Crystal, Symmetry, Case, Theory, Remark, Result
NiRu2Nb, P4/mmm, -, HSE06 hybrid DFT, -, DOS within ~0.2 eV of EF 0.529 states/eV per atom; mean magnitude of the group velocity on the Fermi surface 6.291 10⁵ m/s; Voigt–Reuss–Hill shear modulus 144.8 GPa; Hill-averaged Young's modulus 370.9 GPa; elastic stiffness coefficient c11 438.7 GPa; elastic stiffness coefficient c12 164.5 GPa
Cd2Ge, Fm-3m, -, WC, -, atomic volume 22.7 Å^3/atom
ZnCaK2STe2, Cm, -, TM, -, calculated smallest valence-to-conduction band gap at the same k-point 2.193 eV
Ga2InP3, C222_1, using the InGa2As3 cell parameters, r2SCAN meta-GGA, -, calculated bandgap 0.93 eV
Cu2NiSc3, Cmmm, pressurized to 6 GPa, DFT-LDA, -, DOS within ~0.2 eV of EF 0.691 states/eV per atom
Ga2CuPd, P4/mmm, using the PdCuAl2 cell parameters, DFT (PBEsol), doubtful, mean magnitude of the group velocity on the Fermi surface 10.50 10⁵ m/s
PbMn3, P6_3/mmc, -, DFT-LDA, -, DOS within ~0.2 eV of EF 1.068 states/eV per atom; DOS spin polarization near EF -45.56 %; max. atomic spin moment ms 3.624 Bohr magnetons
WVCN, P3m1, -, r2SCAN+SOC, -, ΔEf -0.66 eV atom⁻¹